In6Ga2PtO8 in Fm-3m by MVS -> calculated bandgap energy 1.12 eV
Fe₅Pt₃PdNi in No. 99 by HSE06 -> calculated bandgap energy 0.00 eV
PbZnTe₂ in No. 160 by sX-LDA -> calculated bandgap energy 0.95 eV
Fe₂CoPtB₂ (110) surface in No. 42, slab thickness = 7.4 Å by PBEsol -> calculated bandgap energy 0.00 eV
Pd2Se3 in Pbcn, (010) surface, 9.8 Å film by HSEsol -> calculated bandgap energy 0.00 eV
Pd₆BBi₂ in No. 225 by vdW-DF2 -> calculated bandgap energy 0.00 eV
YVN₂ (112̄0) surface in No. 194, slab thickness = 7.7 Å by HSE06 (remark: doubtful) -> calculated bandgap energy 0.00 eV
Tl₂PdHgCl₆ in No. 12 by PBEsol -> calculated bandgap energy 1.37 eV
Al₂SiS (110) surface in No. 122, slab thickness = 11.7 Å by WC -> calculated bandgap energy 0.72 eV
AlNbO₄ (010) surface in No. 18, slab thickness = 9.9 Å by PBEsol -> calculated bandgap energy 2.36 eV
L21 Rh₂CuSn (110) surface, slab thickness = 8.7 Å by PBEsol -> calculated bandgap energy 0.00 eV
La₂GeS₅ (100) surface in No. 55, slab thickness = 3.9 Å by r2SCAN+rVV10 -> calculated bandgap energy 1.01 eV
Mg₄IrPdIn₂ in No. 187 by HSE12 -> calculated bandgap energy 0.00 eV
KNaZnO₂ in No. 15 by HSE06 -> calculated bandgap energy 3.40 eV
Sc₂Ag₂HfZrS₈ in No. 12 by LC-ωPBE -> calculated bandgap energy 6.11 eV
CaIr₂B₂, (010) film, around 9 angstroms thick, outermost calcium swapped out for gadolinium by HSE12s -> calculated bandgap energy 0.00 eV